With hybrid DFT (HSE06), we obtain for AcZn2VN4(100) surface (I-42m) (10.7 Å thick) a theoretical minimum direct band gap of 1.687 eV. Calculations on a neutral Sb-on-Bi antisite (SbBi) (site 3 of 3) in Sc2Bi3SbTe9 (P1) (30-site supercell, all Δμ = 0 relative to the elemental phases) with HSE06+D3(BJ) (remark: doubtful: it includes the strain energy of another functional's geometry) yield an E_f of 0.36 eV. With HSEsol, we obtain for Y2Rh2Zn(100) surface (C2/c) (9.5 Å thick) a work function Φ of 3.31 eV. With HISS, we obtain for RbMgCrBr6(11-20) surface (P312) (13.3 Å thick) an electron affinity (EA) of 5.00 eV. With MGGAC, we obtain for a thin (111)-oriented layer of MoO2 (approximately 8 Å thick) a valence band maximum below the vacuum level of 5.55 eV. Calculations on LaPd8In2(010) surface (P-1) (12.3 Å thick) with hybrid DFT (HSE06) yield a DOS near EF (about ±0.2 eV) of 0.316 states/eV per atom. With DFT-PBEsol, we obtain for a K atom occupying a Ba lattice site (KBa) in BaPt2Zn2 (I4/mmm) (site fraction 1/5) a DOS near EF (about ±0.4 eV) of 0.356 states/eV per atom. With DFT-PBEsol, we obtain for Hf2FeCu(110) surface (Fm-3m) (4.5 Å thick) a net spin moment of 0.00 μB per atom. Calculations on a Sn atom occupying an In lattice site (SnIn) in Y4InS2 (P2_1/m) (site fraction 1/4) with hybrid DFT (HSE06) yield a DOS near EF (about ±0.4 eV) of 0.497 states/eV per atom. With DFT (r2SCAN), we obtain for a Mo atom occupying a Ta lattice site (MoTa) in TaRuPt2 (P4/mmm) (site fraction 1/8) a DOS near EF (about ±0.4 eV) of 0.558 states/eV per atom. With DFT-PBEsol, we obtain for a B atom occupying a Ge lattice site (BGe) in Cu2GeTe3 (Cm) (site fraction 1/5) a substitutional energy of 0.91 eV. With MACE-MPA-0 (machine-learned potential), we obtain for Nb2FePd(110) surface (P4/mmm) (6.0 Å thick) a γ_surf of 1.97 J/m².